Computed values

Task: estimate the LAK on r2SCAN geometries result for a Zn atom (bonded to 4 O; 3.62 Å from the defect) at an O vacancy (charge 0; the missing O was bonded to 1 In, 1 Ga and 1 Zn; nearest metals In at 1.4 Å, Ga at 1.4 Å, Zn at 2.6 Å, Zn at 3.4 Å and Zn at 3.5 Å) in amorphous InGaZnO4 of low density (5.24 g/cm³) (remark: such values missed their lab check; a learned potential made the glass).
Answer: quadrupole coupling C_Q of ⁶⁷Zn 38.6 MHz

Q: What does r2SCAN with semicore states give for a Zn atom (bonded to 4 O at 1.89 to 2.08 Å) in amorphous In-Ga-Zn-O (In:Ga:Zn = 3:1:2) (undefected host, quenched structure no. 2) (remark: such values missed their lab check; a learned potential made the glass)?
A: The quadrupole coupling C_Q of ⁶⁷Zn is -24.3 MHz.